DFT results

RPBE//rev-vdW-DF2 run on AlH(CH₃)₂(ads) → Al(CH₃)₂(ads) + H(ads) on Al₃Ta(110) (Al termination, I precoverage 5.7 nm⁻²), supercell area of 1.4 nm² (remark: this method puts whole depositions too far uphill; an adsorbed state may be short-lived) finished: reaction energy with each species adsorbed separately = -0.92 eV
HISS run on cubic GaP, vacant gallium site (Vac_Ga), total spin moment of 1 μB in the -2 charge state and 0 μB in the -3 charge state (remark: such barriers missed their lab check, and real ones can be far lower) finished: Marcus barrier for electron capture in charge state -2 = 0.48 eV, activation barrier for capture of a hole at charge -3, Marcus model = 0.86 eV
r²SCAN run on F interstitial at the coincidence-lattice interface between tetragonal-phase MoSi₂(110) and Ru(0001), solute in its most stable interstice, coverage 1 atom per 1.24 nm², 7 surface cells matched to 19, twisted by 4.2°, Ru lattice strained 1.6% and 1.3% (remark: not checked against measurements; an idealized interface, with no sites tried inside the Ru) finished: energy change on segregation from an interstitial site in bulk MoSi₂ (negative if energetically favourable) = -2.24 eV
ωB97X-D3(BJ) run on product complex for the gas-phase silylation reaction Zn(C₂H₅)₂ + Si₂Cl₆ → Zn(SiCl₃)(C₂H₅) + SiCl₃CH₂CH₃, spin multiplicity 1 finished: length of the Zn–C bond that is cleaved in the reaction = 4.85 Å, zinc-carbon bond order from Mayer analysis for the bond that the reaction breaks = 0.00, interatomic distance for the Si–Si bond that undergoes cleavage = 4.49 Å, Mayer bond order of the silicon–silicon bond that breaks during the reaction = 0.00, Zn-Si bond distance (bond that forms during the reaction) = 2.35 Å, Zn–Si Mayer BO (bond made in the reaction) = 0.84